{"compound": "gaseous TiBr2", "system": "name: titanium dibromide", "method": "binary-encounter-Bethe (BEB) theory on Hartree-Fock orbitals with an ωB97M-V threshold", "remark": "not checked against measurements; Hartree-Fock's electronic state may differ from DFT's", "total cross section for ionization by electron impact at 10 eV [Å²]": 0.107, "total cross section for ionization by electron impact at 12 eV [Å²]": 0.590, "total cross section for ionization by electron impact at 15 eV [Å²]": 2.81, "total cross section for ionization by electron impact at 20 eV [Å²]": 5.89, "total cross section for ionization by electron impact at 30 eV [Å²]": 9.25, "total cross section for ionization by electron impact at 50 eV [Å²]": 11.4}
{"compound": "gaseous Cu(CH3N(CH3)CHCH(CH3)O)(dmap)", "system": "dmap: 1-dimethylamino-2-propoxide", "method": "ωB97X-D3(BJ)", "dipole moment [D]": 1.17}
{"compound": "clean amorphous Al₂O₃ surface", "system": "ligand transfer O* + Hacac → O-H* + acac*, which hands acac to a top Al atom (originally bonded to 3 O), 1.11 nm² cell", "method": "HSE06-D3(BJ)//r2SCAN+rVV10", "remark": "not checked against measurements; one patch of a glass that a learned potential made", "energy of adsorption before the reaction step (negative if bound) [eV]": -1.78, "energy of the product relative to the separated reactants [eV]": -2.76, "reaction energy (from the separated reactants to the product, in the surface's lowest form found) [eV]": -3.08}
{"compound": "cubic germanium", "space_group": "No. 227", "system": "in uniaxial strain normal to (100), lateral lattice held", "method": "r2SCAN", "stored elastic energy at 1.2% elongation [meV per atom]": 1.3, "stored elastic energy at 3% elongation [meV per atom]": 7.9, "stored elastic energy at 6% elongation [meV per atom]": 30.6, "stored elastic energy at 9% elongation [meV per atom]": 66.3, "stored elastic energy at 12% elongation [meV per atom]": 113.1, "stored elastic energy at 15% elongation [meV per atom]": 169.5}
{"compound": "a free-standing (011) film of 8 cation layers cut from monoclinic (P21/c) Hf0.5Zr0.5O2", "system": "Hf and Zr in alternate planes, at +1.5% biaxial strain, bare", "method": "r2SCAN+rVV10", "remark": "not checked against measurements", "interlayer spacing between cation layers 7 and 8 (numbered from the surface with the higher vacuum level) [Å]": 1.200}
{"compound": "low-density amorphous InGaZnO₄ (5.53 g/cm³)", "system": "O atom (bonded to 2 Ga and 1 Zn; 3.55 Å from the defect) at an O vacancy holding one H (charge -1; as H on metal; the missing O was bonded to 2 In, 1 Ga and 1 Zn; nearest metals Zn at 1.6 Å, In at 2.0 Å, In at 2.7 Å, Ga at 3.3 Å and Zn at 3.4 Å)", "method": "r2SCAN", "remark": "such values missed their lab check; a learned potential made the glass; metals trap two of the electrons, and in HSE06 such forms are almost never as stable as charge +1; includes a lasting rearrangement of the glass", "¹⁷O quadrupole coupling C_Q (eQV_zz/h) [MHz]": 5.94, "asymmetry η_Q of the quadrupole coupling tensor": 0.34}
{"compound": "gaseous WO2(OH)", "system": "name: hydroxodioxotungsten", "method": "ωB97M-V//ωB97X-D3(BJ)", "tungsten 5d content of the orbital vacated by vertical electron removal [%]": 54, "tungsten 6s content of the orbital vacated by vertical electron removal [%]": 30, "oxygen 2p content of the orbital vacated by vertical electron removal [%]": 12, "hole-orbital weight outside the occupied free-atom shells (vertical ionization) [%]": 4, "r.m.s. radius of the orbital that loses an electron on vertical ionisation [Å]": 1.4}
{"compound": "non-crystalline In–Ga–Zn oxide with [In]:[Ga]:[Zn] = 1:1:2", "system": "Ga atom (bonded to 5 O at 1.84 to 2.14 Å), defect-free, quenched sample 3", "method": "LAK on r2SCAN geometries", "remark": "such values missed their lab check; a learned potential made the glass", "gallium-71 quadrupolar coupling C_Q [MHz]": -16.0}